DFT results

Pb2LaNbO6 (space group Pmm2), -2% uniaxial strain along [001] by PBE0@PBE → computed lowest direct band-gap energy E_dir 3.841 eV
Sc2GaAlO6 (space group P-6m2) by SevenNet-l3i5 (machine-learned potential) → volume 11.0 Å³/atom